When the reaction Cu(hfac)2(g) + 2 [AlCl3]2(g) + 4 H2(g) → CuAl2(s) + 2 Al(hfac)Cl2(g) + 8 HCl(g) (hfac: hexafluoroacetylacetonate) is calculated with r2SCAN+rVV10//rev-vdW-DF2 (remark: this method missed its lab check, putting depositions too far uphill), the ΔE_elec of reaction is 5.71 eV, the reaction free energy at 200 °C with each gas at 1 bar is 3.49 eV, the reaction free energy at 300 °C with each gas at 1 bar is 3.04 eV and the reaction free energy at 400 °C with each gas at 1 bar is 2.59 eV.
When the reaction Rh(CH2CHCH2)3(g) + AlI3(g) + 3/2 H2(g) → RhAl(s) + 3 CH3CHCH2(g) + 3/2 I2(g) is calculated with RPBE//rev-vdW-DF2 (remark: this method missed its lab check, putting depositions too far uphill), the ΔE_elec of reaction is -1.72 eV, the reaction free energy at 200 °C with each gas at 1 bar is -2.55 eV, the reaction free energy at 300 °C with each gas at 1 bar is -2.77 eV and the reaction free energy at 400 °C with each gas at 1 bar is -2.97 eV.